{"formula": "ordered Mo0.75W0.25O3", "sg": "Cm, no. 8", "case": "(001) in-plane biaxial strain of +2.4%", "xc": "PBEsol", "static relative permittivity": 21.7}
{"formula": "Sc2ZrIn", "sg": "P4/mmm, no. 123", "case": "(001) in-plane biaxial strain of +2%", "xc": "LDA", "wavenumber of the lowest-lying optical phonon at the Brillouin zone centre (negative if imaginary) [1/cm]": 110.4}